Compound, Space group, Functional, Average volume per atom [Å³/atom]
Hf₃Co, Pm3̄n, PBEsol, 18.0
Ba₃Si₂GeO₉, R3̄m, LDA, 11.8
VHf₂S₆, P3̄1m, rVV10, 21.1
Ca₃MgIn₄, P4/mmm, MACE-MPA-0 (machine-learned potential), 27.7
Sr2Pb2S2TeSe, Pm, MACE-MPA-0 (machine-learned potential), 30.7
H₆InGaN₂F₆, Cm, PBEsol, 9.9
Ti₂PdN, R3̄m, PBEsol, 12.4
BaSr₅S₂Te₂Se₂, Pm, SevenNet-0 (machine-learned potential), 33.5
Ca₃PtGa₃Sn₂, P6̄2m, PBEsol, 21.9
Al4Se5S, Cm, HSE06+D3(BJ), 21.2
Na₃AgAl₂B₂S₈, C2, r2SCAN, 19.1
In₄Sn₄Bi₃Sb, P4̄3m, PBEsol, 32.3
Cu₂Sb₃, R3̄c, r2SCAN, 21.6
LaSb2, P4/nmm, PBEsol, 29.2
Ca₂Zn₃Al, P6₃/mmc, PET-OMat-S (machine-learned potential), 20.4
SnSi₃O₈, P4̄m2, rigid-ion Morse (force field), 19.6